First-principles data

crystal & system & theory & remark & result \\
\hline
the reaction SiH2Cl2* → SiH2Cl* + Cl* on Si-terminated Mo3Si(110) precovered with 17.7 Mo per nm² & 1.35 nm² cell & RPBE//rev-vdW-DF2 & an adsorbed state may be short-lived; it may split as it lands; a reactant or product has no intact minimum; further bonds break past the saddle & reaction barrier measured from the adsorbed reactant 0.04 eV \\
the reaction AlCl3* → AlCl2* + Cl* on Al/Rh-terminated RhAl(110) precovered with 15.8 Al per nm² & 1.01 nm² cell & r2SCAN+rVV10//rev-vdW-DF2 & the same calculation in rev-vdW-DF2 missed its lab check on clean surfaces' barriers; the surface itself rearranges & reaction barrier measured from the adsorbed reactant 0.18 eV; E$_{TS}$ − E(gas-phase reactant) -1.61 eV \\
reaction Ti(N(CH3)2)3(Cp)* → Ti(CH3NCH2)(N(CH3)2)2(Cp)* + H* on Si-terminated C49-TiSi2(021) (axes a < c < b) & - & harmonic transition-state theory on optB88-vdW//rev-vdW-DF2 & the same calculation in rev-vdW-DF2 missed its lab check on barriers & log₁₀ of the forward rate constant k$_f$ (s⁻¹) at 200 °C 6.7; log₁₀ of the forward rate constant k$_f$ (s⁻¹) at 300 °C 8.1; log₁₀ of the forward rate constant k$_f$ (s⁻¹) at 400 °C 9.1; log10(k$_{rev}$/s⁻¹) at 300 °C, per site at unit coverages 5.8; log10 γ at 300 °C, γ = reaction probability per gas-surface collision -1.6 \\
Cl-terminated Si$_{0.5}$Ge$_{0.5}$(100)-(2×1) with one Cl per dimer atom & etch step (*Si)GeCl3 → *SiCl + GeCl2(g) (GeCl2 leaving; once the site has reacted with 2 HCl), Ge site with initial bond lengths Ge–Cl 2.15, 2.15, 2.15 Å and Ge–Si 2.43 Å, 2.15 and 2.43 Å bonds cleaved, 1.22 nm² cell & HSE06-D3(BJ)//r2SCAN+rVV10 & r2SCAN+rVV10 missed its lab check on desorption; includes the strain of a crowded layer; may include the relief of strain in an etched pit; one random arrangement of the alloy & rxn energy (to sep. products) 0.39 eV; desorption energy of the gas-phase product 0.53 eV \\
non-crystalline InGaZnO$_4$ & Zn atom (with a share of the trapped electrons; neighbours O at 1.92, 1.99 and 2.04 Å; nearest metal Zn at 2.47 Å; 1.81 Å from the defect) at an O vacancy with one H 2.7 Å away (charge -1; as H on metal; the missing O was bonded to 1 In and 2 Zn; the metals nearest to the vacant site are Zn at 1.2 Å, Zn at 1.8 Å, In at 2.3 Å, Ga at 2.9 Å and Ga at 2.9 Å) & r²SCAN & not checked against measurements; a learned potential made the glass; metals trap two of the electrons, and in HSE06 such forms are almost never as stable as charge +1; without the cell's charged background, about 0.2 eV higher per unit of positive charge; with the core hole its sign may differ & Zn 1s XPS binding energy shift (initial-state approximation) referenced to the mean of all Zn sites in the defect-free film 0.33 eV; initial-state Zn 1s core-level shift (CLS) from the same atom's binding energy in the pristine structure 0.74 eV \\
S vacancy with added N near the interface of amorphous HfO$_2$ on monolayer MoS$_2$ & interface 1, 1.5 Å deep in the monolayer MoS$_2$ & TASK & one site in one model; shallow levels aren't counted & stable charge state with the Fermi level at the VBM of monolayer MoS$_2$ 1 e; most stable charge state for E$_F$ at the CBM of single-layer MoS$_2$ -1 e \\
bare 4H-SiC(11-20) & C atom (bonded to 2 H, C and S) of intact adsorbed EtSH, coverage 0.93 per nm² & PBEsol ΔSCF on r2SCAN+rVV10 geometries & not checked against measurements; at best metastable, as a reacted form is lower; less sure, as electrons probably drifted into a level that the hole pulls down & C 1s binding energy shift referenced to C bonded to 2 H, C and S in gaseous ethanethiol -0.43 eV \\
bare GaN(10$\bar{1}$0) surface & ordered monolayer of the carboxylic acid C8H8O2 (R-COOH → RCOO* + H*, R = benzyl, H* on a surface anion), molecular coverage 4.06 nm⁻², 2 per periodic cell & rev-vdW-DF2 & not checked against measurements & SAM formation energy per molecule vs the unfunctionalized surface and gas-phase precursor (negative if exothermic) -3.49 eV; monolayer formation energy per unit area from the uncoated surface and the gas (negative if favourable) -14.1 eV/nm² \\
gas-phase dissociative ionization e⁻ + HNMe2 → NMe2⁺ (rearranged) + H + 2 e⁻ & parent molecule: dimethylamine & ωB97M-V//ωB97X-D3(BJ) & - & thermochemical threshold at 0 K 9.68 eV \\
a-GaZnO (Ga:Zn = 2:1) & O atom (bonded to 3 Ga; 2.76 Å from the defect) at an O vacancy holding two H (charge +2; as one H on metal and a hydroxyl; the missing O was bonded to 2 Ga and 2 Zn; nearest metals Ga at 1.7 Å, Ga at 2.3 Å, Zn at 2.4 Å, Zn at 2.5 Å and Ga at 3.5 Å) & HSE06 on r2SCAN geometries & such values missed their lab check; a learned potential made the glass & electric quadrupole coupling constant C_Q of the O-17 nucleus 2.66 MHz \\
dried amorphous SiO2, with strained, exposed Si and 1.4 free OH per nm² & reaction O-H* + SiH3(NiPr2) → O-SiH3* + HNiPr2 (first ligand exchange), 1.45 nm² cell & HSE06-D3(BJ)//r2SCAN+rVV10 & one patch of a glass that a learned potential made & slab LUMO energy relative to vacuum after the reaction step (any gaseous product removed) -1.96 eV \\
gas-phase ligand exchange TiH2CpCl + SiH4 → TiH3Cp + SiH3Cl & - & ωB97X-D3(BJ) & - & length of the new titanium–hydrogen bond in the first reaction product 1.71 Å; Ti–H Mayer bond order in the first product (new bond) 0.95; Hirshfeld stockholder charge on the first product's titanium atom 0.37 e; interatomic distance R(Si-Cl) of the newly created bond in the second product 2.05 Å; Mayer bond order of the new Si-Cl bond in the second product 1.13; Hirshfeld charge of the silicon atom in the second product 0.34 e \\